Simulation summary

We ran r2SCAN+U on NaPuMoO4(SeO4) [I-4] and found that its dNN(Se–O) is 1.65 angstrom, its dNN(Mo–O) is 1.78 angstrom, its dNN(Pu–O) is 2.41 angstrom and its dNN(Na–O) is 2.53 angstrom.